Computed values

With PBEsol, we obtain for Hg7Cu [Fmmm] a density of states within about 0.2 eV of the Fermi level of 0.329 states/eV per atom.
Calculations on orthorhombic BaSrAg4Ge2Si2 [Amm2] with HSE06 yield a calculated band gap of 0.00 eV.
With PBEsol, we obtain for rhombohedral HgHfBr6 [R-3] (remark: without LO-TO splitting) a highest zone-center phonon frequency of 204 cm-1.
Calculations on tetragonal ordered Hf0.5Ti0.5Au [P4mm] with TPSS yield a volume of 18.0 Å³/atom.